r2SCAN predicts that Mg4Rh2PdAu (R-3m) has an electrons per atom (filled shells, Rh 4d) of 9.0, a band centre from the Fermi level (filled shells, Rh 4d) of -2.09 eV, an electrons per atom (filled shells, Pd 4d) of 9.6, a band centre from the Fermi level (filled shells, Pd 4d) of -3.42 eV, an electrons per atom (filled shells, Au 5d) of 9.8 and a band centre from the Fermi level (filled shells, Au 5d) of -5.48 eV. r2SCAN gives NaCuSnO$_{3}$ (Pnma) an electrons per atom (filled shells, O 2p) of 5.1 and a band centre from the valence band top (filled shells, O 2p) of -4.10 eV.